(100) CrB-type LaGa surface, 6.7 Å film
functional: PET-MAD-S 1.6 (machine-learned potential)
surface energy: 1.05 J/m2

(001) tetragonal RhGa4 surface (space group #114), 13.0 Å film
functional: PET-OMat-S (machine-learned potential)
surface energy: 0.91 J/m2

(101) tetragonal Rb2PdBr4Cl2 surface (space group #139), 5.9 Å film
functional: sX-LDA
remark: doubtful: it includes the strain energy of another functional's geometry
surface energy: 0.11 J/m2

(11-20) hexagonal HfZrSbAs surface (space group #187), 3.9 Å film
functional: HSE06
remark: doubtful: it includes the strain energy of another functional's geometry
surface energy: 1.04 J/m2